Simulation summary

- the gas-phase ion-pair formation e⁻ + GeCl3(Me-amd) → GeCl2(Me-amd)⁺ + Cl⁻ + e⁻, Me-amd: N,N'-dimethylacetamidinato: r²SCAN-D4//ωB97X-D3(BJ) (remark: not checked against measurements) thermodynamic threshold energy at 0 K 6.06 eV
- the gas-phase dissociative ionization e⁻ + InMeEt → InMe + C2H5⁺ + 2 e⁻: PBE0-D3(BJ)//ωB97X-D3(BJ) (remark: not checked against measurements) thermodynamic threshold energy at 0 K 9.05 eV
- gas-phase dissociative electron attachment e⁻ + Se(OEt) → Se + OEt⁻: ωB97M-V//ωB97X-D3(BJ) (remark: not checked against measurements) thermodynamic threshold energy at 0 K 0.79 eV
- e + SnCl3(OH) → OH + SnCl3+ + 2e (dissociative ionization, gas phase): r²SCAN-D4//ωB97X-D3(BJ) (remark: not checked against measurements) thermodynamic threshold energy at 0 K 12.21 eV
- F⁺ fragment ion production via e⁻ + C2H3F → C2H3 + F⁺ + 2e⁻ in the gas phase, parent molecule: fluoroethylene: CCSD(T)//ωB97X-D3(BJ) thermodynamic threshold energy at 0 K 22.60 eV
- dissociative electron ionisation of an isolated SiHCl2I molecule into SiCl2I⁺, atomic hydrogen and 2 outgoing electrons: ωB97M-V//ωB97X-D3(BJ) (remark: not checked against measurements) thermodynamic threshold energy at 0 K 11.32 eV
- gas-phase dissociative electron attachment e⁻ + InMe2Br → InMe2 + Br⁻: B2GP-PLYP-D3(BJ)//ωB97X-D3(BJ) (remark: not checked against measurements) thermodynamic threshold energy at 0 K 0.58 eV
- gas-phase dissociative ionization e⁻ + Zn(MeCp) → Zn⁺ + MeCp + 2 e⁻: PBE0-D3(BJ)//ωB97X-D3(BJ) (remark: not checked against measurements) thermodynamic threshold energy at 0 K 9.88 eV
- gas-phase dissociative ionization e⁻ + ZrCpF3 → ZrF3⁺ + Cp + 2 e⁻: PBE0-D3(BJ)//ωB97X-D3(BJ) (remark: not checked against measurements) thermodynamic threshold energy at 0 K 12.01 eV
- dissociative electron capture by gaseous BOCl2 to give BOCl + Cl⁻: r²SCAN-D4//ωB97X-D3(BJ) (remark: not checked against measurements) thermodynamic threshold energy at 0 K -2.20 eV
- gas-phase dissociative electron attachment e⁻ + SiH3(OEt) → SiH2(OEt) + H⁻: r²SCAN-D4//ωB97X-D3(BJ) (remark: not checked against measurements) thermodynamic threshold energy at 0 K 3.04 eV
- dissociative electron ionisation of an isolated C2F3 molecule into C2F2⁺, atomic fluorine and 2 outgoing electrons, parent molecule: trifluorovinyl radical: CCSD(T)//ωB97X-D3(BJ) (remark: not checked against measurements) thermodynamic threshold energy at 0 K 14.24 eV